r2SCAN run on amorphous Ga-Zn-O with Ga:Zn = 1:1, O atom (bonded to 3 Ga; 2.95 Å from the defect) at an O vacancy (charge +2; the missing O was bonded to 1 Ga and 2 Zn; nearest metals Zn at 2.5 Å, Zn at 2.5 Å, Ga at 2.8 Å, Ga at 3.1 Å and Ga at 3.4 Å) (remark: such values missed their lab check; a learned potential made the glass; includes a lasting rearrangement of the glass) finished: ¹⁷O QCC (C_Q) = 5.99 MHz, EFG asymmetry parameter η = 0.41
r2SCAN with semicore states run on amorphous In-Zn oxide (In:Zn = 1:2), Zn atom (bonded to 4 O at 1.90 to 2.15 Å), defect-free, quenched sample 4 (remark: such values missed their lab check; a learned potential made the glass) finished: ⁶⁷Zn NQCC (C_Q) = 28.4 MHz
r2SCAN on HSE06 geometries run on magnesium monoxide, (N(O)–Ga(Mg)) defect complex, charge -1, spin 1/2, about C4v symmetry, nucleus: N with 1 Ga at 1.90 Å and 5 Mg at 2.08 to 2.10 Å, part of the defect, 1.9 Å from the atom with the most spin (remark: this charge is never the stable one; in a test radical the isotropic part was over 25% off the all-electron value) finished: isotropic hyperfine parameter A_iso of ¹⁴N = 27.6 MHz, nitrogen-14 anisotropic hyperfine parameter (A∥ − a)/2 = 3.57 MHz
ωB97X-D3(BJ) run on gas-phase abstraction Rh(C2H4)2(acac) + O → Rh(CH3C(O)CHC(CH2)O)(C2H4)2 + OH, acac: acetylacetonate finished: distance between the C and H atoms of the reacting bond in the first reactant = 1.10 Å, C–H Mayer bond order in the first reactant (reacting bond) = 0.96, q_Hirshfeld(Rh) in the first reactant = 0.36 e, Hirshfeld partial charge on C at the reaction center of the first reactant = -0.12 e
HISS run on elemental silicon, (Zn(Si)–Ge(Si)) defect complex, net magnetization 1 μB (q = -1), 0 μB (q = -2) (remark: from an extrapolated curve; such barriers missed their lab check, and real ones can be far lower) finished: classical hole capture barrier at charge -2 from the configuration coordinate diagram = 1.04 eV
RPBE//r2SCAN+rVV10 run on initially unpassivated rhodium (100) surface with fluorine adsorbed to an areal density of 3.5 atoms/nm², reaction HF(g) → F(surface) + 1/2 H2(g), 1.15 nm² supercell (remark: r2SCAN+rVV10 missed its lab check) finished: coverage-averaged reaction energy, 0 → this coverage = 0.24 eV
HSE06//r2SCAN+rVV10 run on initially bare diamond(100), with symmetric dimers (2×1), after adsorbing 7.9 HCl per nm², removal of one surface atom as CCl(g), 1.01 nm² supercell (remark: not checked against measurements; an upper bound; r2SCAN+rVV10's magnetism here may be an artefact) finished: removal energy at the easiest site found, with any ligands taken from the surface = 9.27 eV
HSE06 + one-dimensional multiphonon theory run on hafnium zirconate (space group Pc), (H(i)–Ta(Hf)) defect complex, N↑ − N↓ equivalent to 1 μB at q = +1 and 0 μB at q = 0, higher-lying local minimum at q = +1 (remark: one charge is never the lowest (negative U); a lower electronic state was found; one vibration describes it poorly; other routes probably dominate; such values missed their lab check badly, and real capture can be far faster) finished: direct multiphonon electron capture cross-section at room temperature, charge state +1 = 5.2e-15 cm², direct multiphonon electron capture cross-section at 150 K, charge state +1 = 2.5e-15 cm², electron capture coefficient C_n at room temperature by direct multiphonon capture, initial charge state +1 = 4.5e-08 cm³/s, E_a of the electron capture cross section around 300 K, defect initially in charge state +1 = 0.04 eV
HSE06 run on gallium mononitride, (F(i)–Cd(Ga)) defect complex, charge -1, spin 1/2, about C1 symmetry, nucleus: N with 3 Ga at 1.88 to 2.02 Å and 1 Cd at 2.52 Å, with the most spin finished: l = 1 component of the spin population in the atom's PAW sphere = 0.495 electrons
transition-state theory on rev-vdW-DF2//r2SCAN+rVV10 run on BaF2 surface with (111) orientation, ligand transfer F* + Hacac → acac* + HF, which hands acac to a top Ba atom (originally bonded to 7 F), 1.48 nm² supercell (remark: r2SCAN+rVV10 missed its lab check on barriers; a lower path may exist; the products lie above the transition state) finished: base-10 logarithm of the forward rate per unoccupied site in s⁻¹, from the gas at 1 Torr, 150 °C = -1.7, base-10 logarithm of the forward rate per unoccupied site in s⁻¹, from the gas at 1 Torr, 250 °C = -1.2, base-10 logarithm of the forward rate per unoccupied site in s⁻¹, from the gas at 1 Torr, 350 °C = -0.8, log10 of the rate coefficient in s⁻¹ for crossing the activation barrier from the adsorbed state, 150 °C = 3.6, log10 of the rate coefficient in s⁻¹ for crossing the activation barrier from the adsorbed state, 250 °C = 5.5, log10 of the rate coefficient in s⁻¹ for crossing the activation barrier from the adsorbed state, 350 °C = 6.8
PBEsol run on Mn substituting for Ti at the coincidence interface of C54 TiSi2(001) with bcc Ta(110), 1 solute atom per 1.18 nm², 6:15 surface cell match, 10.7° rotation, Ta strained by 1.6% and 0.2%, a < b < c setting (remark: not checked against measurements; an idealized interface, with no sites tried inside the Ta) finished: solute segregation energy to the energetically preferred site from a substitutional site in bulk TiSi2 (negative if bound) = -0.68 eV
PBEsol ΔSCF on r2SCAN+rVV10 geometries run on amorphous Si2N2O terminated with 1.7 NH2, 3.4 OH and 3.4 NH per nm², O atom (bonded to C, and to Si of the surface) of intact adsorbed hexafluoroacetylacetone (enol), coverage = 0.85/nm2 (remark: its lab check passed, but had no case like this; one small patch, and a learned potential made the glass; the surface is metastable, as it has a lower form; at best metastable, as a reacted form is lower) finished: O 1s binding energy (referenced to the vacuum level of the adsorbate-free surface, calibrated to one measured line) = 537.25 eV, O 1s chemical shift referenced to the substrate's own O 1s line = 0.91 eV
r2SCAN run on amorphous indium gallium zinc oxide with an atomic ratio of In:Ga:Zn = 2:3:1, O atom (bonded to 1 In, 1 Ga and 2 Zn; 3.37 Å from the defect) at an O vacancy holding one H (charge +1; as H on metal; the missing O was bonded to 1 In, 1 Ga and 1 Zn; nearest metals In at 1.7 Å, Zn at 2.1 Å, Ga at 2.4 Å, In at 3.2 Å and In at 3.4 Å) (remark: not checked against measurements; a learned potential made the glass; includes a lasting rearrangement of the glass; without the cell's charged background, about 0.2 eV higher per unit of positive charge; with the core hole its sign may differ) finished: initial-state contribution to the O 1s binding energy shift from the average over O atoms in the defect-free film = -0.14 eV, initial-state O 1s core-level binding energy shift relative to the same atom in the defect-free structure = -0.03 eV
harmonic transition-state theory on RPBE//rev-vdW-DF2 run on step CH3OH* → CH3* + OH* on the (0001) surface of ruthenium precovered with 1.3 (Cp) per nm², supercell area of 1.59 nm² (remark: a structure isn't fully relaxed; a lower path, on which other bonds change too, may exist) finished: log10 k_f(200 °C) in s⁻¹ = -0.3, log10 k_f(300 °C) in s⁻¹ = 2.3, log10 k_f(400 °C) in s⁻¹ = 4.1, log10 of the reverse rate constant in s⁻¹ at 300 °C, per site at unit coverages = -3.7, common logarithm of the reaction probability per surface collision from the gas phase at 300 °C, layer blocking not included = -14.5
TASK run on Si vacancy (V_Si) near the SiO2/4H-SiC(1-100) interface, on the 4H-SiC side, 3.8 Å from interface 2, site with 4 C nearest neighbors (remark: one site in one model; the defect moves or rebonds away from this site; the same calculation in HSE06 missed its lab check) finished: effective correlation energy U for defect charge q = +1 = 0.76 eV, effective correlation energy U for defect charge q = 0 = -0.53 eV, effective correlation energy U for defect charge q = -1 = 0.79 eV
HSE06 run on indium monophosphide, (Vac(P)–Si(In)) defect complex, ground-state configuration in each charge state finished: relaxation volume in charge state 0 = -26.2 Å³, lower bound over defect orientations of the formation energy change per unit tensile biaxial strain in the (001) plane, defect charge 0 = 72 meV/%, largest (most positive or least negative) strain derivative of the formation energy among defect orientations, (001) biaxial tension, q = 0 = 172 meV/%, dE_f/dε for uniaxial stress ∥ [110] (ε > 0 in tension, q = 0, min. over orientations) = -3 meV/%, strain derivative of the defect formation energy for uniaxial stress along [110] (tensile strain positive), charge state 0, maximum over defect orientations = 157 meV/%
LAK on r2SCAN geometries run on SiGe (F-43m) with Mn on 3.12% of the Si sites (7.3×10²⁰ cm⁻³), ordered alloy, periodic array of neutral dopants, at the undoped r2SCAN lattice, no spin-orbit coupling (remark: not checked against measurements; its carriers are neither clearly free nor bound) finished: magnetic moment per impurity atom = 3 μB, Mn magnetic moment = 3.74 μB, moment carried by the atoms neighbouring manganese = -0.50 μB
HSE06 run on m-zirconium(IV) oxide, (Si(Zr)–La(Zr)) defect complex, ground-state configuration in each charge state (remark: not checked against measurements) finished: ΔE^f (q = -1, E_F = E_v, hydrostatic, ΔV/V_0 = -1.5%) = 224 meV, ΔE^f (q = -1, E_F = E_v, hydrostatic, ΔV/V_0 = +1.5%) = -215 meV, formation enthalpy change of the defect in charge state -1 with -2% equibiaxial strain in the (001) plane, Fermi energy at the valence-band edge = 290 meV, formation enthalpy change of the defect in charge state -1 with +2% equibiaxial strain in the (001) plane, Fermi energy at the valence-band edge = -374 meV, ΔE_f (q = -1, E_F = E_VBM) at -1% strain under uniaxial stress along [100] = 152 meV, ΔE_f (q = -1, E_F = E_VBM) at +1% strain under uniaxial stress along [100] = -160 meV
HSE06 run on zinc blende boron monoarsenide, (Si(B)–Be(B)) defect complex, ground-state configuration in each charge state (remark: not checked against measurements) finished: formation energy relative to the unstrained crystal at -1.5% hydrostatic volume strain, defect charge 0 = 261 meV, formation energy relative to the unstrained crystal at +1.5% hydrostatic volume strain, defect charge 0 = -255 meV, ΔE_f at -2% biaxial strain in the (001) plane, lowest-energy defect orientation, q = 0 = 509 meV, ΔE_f at +2% biaxial strain in the (001) plane, lowest-energy defect orientation, q = 0 = -529 meV, change in defect formation energy at -1% strain under uniaxial stress along [110] for charge state 0, most favorable orientation = 117 meV, change in defect formation energy at +1% strain under uniaxial stress along [110] for charge state 0, most favorable orientation = -132 meV
r2SCAN run on oxygen vacancy with 2 incorporated hydrogen atoms near the interface of amorphous Al2O3 on amorphous SiO2, 0.5 angstroms inside the SiO2 (amorphous) from interface 1 (remark: one site in one model; this method missed its lab check) finished: O–H separation at charge state +2 = 0.988 Å, harmonic O-H bond-stretching frequency, q = +2 = 3283 1/cm, anharmonic ν(O-H), q = +2 = 2993 1/cm, harmonic O–D stretching frequency, charge state +2 = 2390 1/cm, anharmonic O-deuterium stretching vibrational frequency in the +2 charge state = 2237 1/cm
r2SCAN run on Mn-substituted Si site at the tetragonal MoSi2(110)–β-Si3N4(0001) coincidence-lattice interface, solute on an Si site 1.0 Å from the interface, one per 0.53 nm², 3:1 cell match, 29.9° rotation, Si3N4 strain 3.1% and 2.8% (remark: not checked against measurements; an idealized interface, with no sites tried inside the Si3N4) finished: solute segregation energy, referenced to a substitutional site in bulk MoSi2 (negative values favour segregation) = -1.03 eV
HSE06 run on alpha-aluminum(III) oxide, Pt hopping between interstitial positions, path: the lowest for long-range travel, charge +2 (remark: a change of spin could lower the barrier; not checked against measurements) finished: barrier height for migration = 2.75 eV
HSE06 run on quartz (silicon(IV) oxide) (space group P3221), (Zr(Si)–Al(Si)) defect complex, N↑ − N↓ equivalent to 2 μB at q = +1 and 1 μB at q = 0, higher-lying local minimum at q = +1 (remark: the same atoms are lower as another defect; such values missed their lab check) finished: effective vibrational energy ħΩ of the charge +1 state along the +1/0 configuration coordinate = 24 meV, reorganization energy in charge state 0, from the optimized geometry of charge state +1 = 1.29 eV, Huang–Rhys factor on the q = 0 potential energy surface, starting from the q = +1 structure = 39, effective vibrational energy ħΩ of the charge 0 state along the +1/0 configuration coordinate = 26 meV, spectral width of the emission at T = 0 K (e⁻ capture, initial q = +1) = 0.61 eV
r2SCAN+rVV10 run on isopropanol adsorbed on clean Ni(111), 1.20 intact molecules per nm² finished: net atoms-in-molecules (Bader) charge on the adsorbate = 0.01 e, ΔWF on adsorption = -1.10 eV, absolute Hirshfeld spin moment of the adsorbate = 0.02 μB